When the gas-phase dissociative ionization e⁻ + InF(NH2) → In(NH2)⁺ + F + 2 e⁻ is calculated with CCSD(T)//ωB97X-D3(BJ) (remark: not checked against measurements), the thermochemical threshold energy at 0 K is 11.02 eV.